Computed values

[MACE-MPA-0 (machine-learned potential)] In₂GaAl₂P₅ [Cm], ε_biax = -2% in the (001) plane: energy relative to the unstrained cell = 7.439 meV/atom, mean in-plane stress, positive in tension = -2.599 GPa
[DFT-PBEsol] Ni3Fe4 [C2/m] (remark: without LO-TO splitting): top optical phonon = 302 cm⁻¹